{"compound": "HfZrO4(001) [P-1] [baddeleyite (001)] with a Cu(100) [Fm-3m] overlayer", "method": "r2SCAN+rVV10", "remark": "this method failed a lab check: work of separation", "work of separation per unit area [J m⁻²]": 1.30}
{"compound": "Pmc21 InGaN2(010) [wurtzite (10-10)] on R-3m RbTmO2(10-14)", "method": "r2SCAN+rVV10", "work of separation per unit area [J m⁻²]": 0.99, "minimum atom–atom distance between film and substrate [Å]": 1.96, "interface dipole [eV]": 3.12}
{"compound": "RbO(001) [Immm] with a MgAl2O4(110) [Fd-3m] overlayer", "method": "r2SCAN+rVV10", "work of separation per unit area [J m⁻²]": 0.75, "minimum atom–atom distance between film and substrate [Å]": 1.82, "interface dipole [eV]": 2.60}
{"compound": "Cu3Au(111) on AlF3(01−12) (rhombohedral trifluoride structure)", "method": "r2SCAN+rVV10", "equilibrium interface separation deq [Å]": 2.16}
{"compound": "ZrSiS/1L-ZrS2 junction", "method": "r2SCAN+rVV10", "work of adhesion W_adh for rigid separation [J m⁻²]": 0.285, "interfacial separation d_int [Å]": 3.155, "contact work function [eV]": 4.874, "vacuum level shift on adding the 2D layer [eV]": 0.449}
{"compound": "TaSi2(10-10) [P6422] with a MoTe2(001) [P21/m] overlayer", "method": "r2SCAN+rVV10", "work of separation per unit area [J m⁻²]": 1.37, "minimum atom–atom distance between film and substrate [Å]": 2.68, "work function of MoTe2 minus that of TaSi2 [eV]": 0.87}
{"compound": "amorphous Al0.6Si0.4O0.68N0.68 on Si", "method": "dielectric-dependent PBE0", "remark": "a learned potential made the glass; this method failed its lab check", "calculated gate dielectric bandgap [eV]": 5.518}
{"compound": "HfN contact to β-Ga2O3(100)", "method": "DFT-r2SCAN", "areal energy density of the interface [J m⁻²]": -2.17}
{"compound": "Rb2PtC2(11-20) [P-3m1] with a SrIn2P2(0001) [P63/mmc] overlayer", "method": "r2SCAN+rVV10", "work of separation per unit area [J m⁻²]": 1.05, "minimum atom–atom distance between film and substrate [Å]": 2.44, "interface dipole [eV]": 2.38}
{"compound": "LuNi deposited on amorphous HfO2", "method": "DFT-r2SCAN", "remark": "a learned potential made the glass; this method failed a lab check: effective work function on HfO₂", "effective work function [eV]": 3.507}
{"compound": "TeO2(100) covered by Cu(111)", "method": "r2SCAN+rVV10", "equilibrium interface separation deq [Å]": 2.06}
{"compound": "NbB contact to N-terminated diamond(100)", "method": "r2SCAN with HSE06 band edges", "remark": "this method failed its lab check", "ΦBn [eV]": 3.53, "ΦBp [eV]": 1.77}
{"compound": "Fm-3m HfN(100) on P-3m1 MgBr2(0001)", "method": "r2SCAN+rVV10", "minimum atom–atom distance between film and substrate [Å]": 3.11, "interface dipole [eV]": 0.00}
{"compound": "Cu(111) on Ta2Si(112) (CuAl2 structure)", "method": "r2SCAN+rVV10", "interface separation energy [J m⁻²]": 3.65, "adhesion work (no more than twice the surface energy of the metal) [J m⁻²]": 3.65, "contact angle θ [deg]": 14, "equilibrium interface separation deq [Å]": 1.90}
{"compound": "RhGa contact to F-terminated diamond(100)", "method": "r2SCAN with HSE06 band edges", "remark": "this method failed its lab check", "ΦBn [eV]": 1.89, "ΦBp [eV]": 3.41}
{"compound": "AlGaAs2(001) [P-4m2] [zincblende (100)]/ZnSe(100) [F-43m] heterostructure, fit 2", "method": "r2SCAN+rVV10 with HSE06 band edges", "remark": "not checked against measurements", "valence band offset ΔEv (positive if lower in ZnSe) [eV]": 0.44, "conduction band offset ΔEc (positive if lower in ZnSe) [eV]": -0.15}
{"compound": "AlAs/In0.25Al0.5Ga0.25As0.875P0.125 heterojunction, strained to AlAs (001)", "method": "HSE06 + SOC", "conduction band offset ΔEc (positive if lower in AlAs) [eV]": 0.162, "valence band offset ΔEv (positive if lower in In0.25Al0.5Ga0.25As0.875P0.125) [eV]": -0.328, "calculated bandgap of AlAs [eV]": 1.992, "calculated bandgap of In0.25Al0.5Ga0.25As0.875P0.125 [eV]": 1.826}
{"compound": "Cd contact to ZnTe(001)", "method": "r2SCAN with HSE06 band edges", "remark": "this method failed a lab check: a barrier's change between two contacts on one III–V crystal; this method failed a lab check: a barrier's change between two nitrides or other such compounds on Si or Ge", "ΦBn [eV]": 1.15, "ΦBp [eV]": 0.81}
{"compound": "YGa2 contact to InP(110)", "method": "r2SCAN with HSE06 band edges", "remark": "this method failed its lab check", "ΦBn [eV]": 0.20, "ΦBp [eV]": 1.14}
{"compound": "Al2O3(100) [C2/m]/SrHfO3(010) [Pnma] heterostructure", "method": "r2SCAN+rVV10 with HSE06 band edges", "valence band offset ΔEv (positive if lower in SrHfO3) [eV]": 0.07, "conduction band offset ΔEc (positive if lower in SrHfO3) [eV]": 0.97}
{"compound": "YSn3 contact to AlAs(001)", "method": "DFT-r2SCAN", "areal energy density of the interface [J m⁻²]": 0.03}
{"compound": "Lu3Cd deposited on amorphous Al2O3", "method": "DFT-r2SCAN", "remark": "a learned potential made the glass", "metal work function after separation from the dielectric [eV]": 3.111, "work of adhesion Wad for rigid separation [J m⁻²]": 3.396}
{"compound": "Bi2Se3(0001) [R-3m] with a ScTaO4(010) [P2/c] overlayer", "method": "r2SCAN+rVV10", "work of separation per unit area [J m⁻²]": 0.32, "minimum atom–atom distance between film and substrate [Å]": 3.00, "interface dipole [eV]": 0.20}
{"compound": "CdxMg1−xTe (x = 0.25)/Cd0.8125Mg0.1875Se0.25Te0.75 heterojunction, strained to CdTe (001)", "method": "HSE06 + SOC", "conduction band offset ΔEc (positive if lower in Cd0.25Mg0.75Te) [eV]": -0.758, "valence band offset ΔEv (positive if lower in Cd0.8125Mg0.1875Se0.25Te0.75) [eV]": -0.306, "calculated bandgap of Cd0.25Mg0.75Te [eV]": 2.429, "calculated bandgap of Cd0.8125Mg0.1875Se0.25Te0.75 [eV]": 1.364}
{"compound": "Si1−xGex (x = 0.8125)/Si1−xGex (x = 0.65625) heterojunction, strained to Si0.25Ge0.75 (001)", "method": "HSE06 + SOC", "conduction band offset ΔEc (positive if lower in Si0.1875Ge0.8125) [eV]": -0.168, "valence band offset ΔEv (positive if lower in Si0.34375Ge0.65625) [eV]": 0.121, "calculated bandgap of Si0.1875Ge0.8125 [eV]": 0.932, "calculated bandgap of Si0.34375Ge0.65625 [eV]": 0.886}
{"compound": "Cd(10-11) [P63/mmc] deposited on Cu2ZnGeTe4(100) [I-4]", "method": "r2SCAN+rVV10 with HSE06 band edges", "remark": "this method failed a lab check: a barrier's change between two metals on one substrate", "ΦBn [eV]": 0.05, "ΦBp [eV]": 0.34}
{"compound": "MoSi2N4 on PbI2", "method": "r2SCAN+rVV10", "interlayer adhesion energy [meV/Å²]": 13.12, "interface spacing [Å]": 3.517, "interface dipole [eV]": -0.052}
{"compound": "AuSn(10-11) [P63/mmc] deposited on Ba2HfS4(001) [I4/mmm]", "method": "r2SCAN+rVV10 with HSE06 band edges", "remark": "this method failed a lab check: a barrier's change between two metals on one substrate", "ΦBn [eV]": -0.10, "ΦBp [eV]": 1.72}
{"compound": "I4/mcm W5Si3(100) on Im-3m Mo(100)", "method": "r2SCAN+rVV10", "work of separation per unit area [J m⁻²]": 3.87, "minimum atom–atom distance between film and substrate [Å]": 2.44, "work function of W5Si3 minus that of Mo [eV]": 0.44}
{"compound": "Al2SiO5(001) covered by Ru(0001)", "method": "r2SCAN+rVV10", "equilibrium interface separation deq [Å]": 1.99}
{"compound": "CoZn13 contact to 3C-SiC(110)", "method": "DFT-r2SCAN", "areal energy density of the interface [J m⁻²]": 2.03}
{"compound": "crystalline W3MoN4 deposited on amorphous Al2O3, with 4.5 O/nm² at the interface", "method": "DFT-r2SCAN", "remark": "a learned potential made the glass", "metal work function after separation from the dielectric [eV]": 5.847}